Simulation summary

LAK gives TaRu$_5$Al$_4$ (P4/mmm, tetragonal) a near-Fermi-level density of states (DOS, window half-width ≈ 0.2 eV) of 0.546 states/eV per atom.

DFT-r2SCAN predicts that Ti$_2$N$_2$S (Cmc2$_1$, orthorhombic) has a static dielectric constant ε$_0$ of 14.0.

r2SCAN+SOC predicts that Hf$_2$NbSi$_2$Ge (Cmmm, orthorhombic) (remark: doubtful) has a near-Fermi-level density of states (DOS, window half-width ≈ 0.2 eV) of 0.452 states/eV per atom.

DFT-r2SCAN gives CuAu$_5$ (P2/m, monoclinic) a near-Fermi-level density of states (DOS, window half-width ≈ 0.2 eV) of 0.262 states/eV per atom.